First-principles data

| Formula | Space group | Case | Method | Result | experimental value |
|---|---|---|---|---|---|
| wurtzite-stannite ZnCu$_2$SiS$_4$ | - | copper-site iron ($\mathrm{Fe_{Cu}}$), substitution level 1/8 | HSE06 hybrid DFT | calculated width of the largest electronic gap close to E$_F$ 1.720 eV; calculated E$_{gap}$ (HOMO-LUMO) 1.720 eV; cell spin magnetic moment 3 μ_B; max. atomic spin moment m$_s$ 2.692 μ_B | undoped ZnCu2SiS4 (orthorhombic, wurtzite-derived, Pmn21): band gap = 2.94 eV |
| Al$_3$InP$_3$As | Amm2 | - | DSH+SOC | calculated width of the largest electronic gap close to E$_F$ 1.691 eV; calculated E$_{gap}$ (HOMO-LUMO) 1.691 eV | - |